Calculated properties

DFT-LDA run on cubic LaAlO3 (Pm-3m), -4.5% uniaxial strain along [111], other dimensions held finished: lowest optical phonon frequency at Γ (imaginary shown as negative) = 176.8 cm-1
GGA-PBE run on MgCu2Se2 (P-4m2) (remark: doubtful) finished: VRH shear modulus G = 20.22 GPa, Young's modulus (Voigt–Reuss–Hill average) = 54.37 GPa, elastic modulus C11 = 91.58 GPa, elastic modulus C12 = 42.27 GPa, elastic modulus C13 = 46.93 GPa, elastic modulus C33 = 71.16 GPa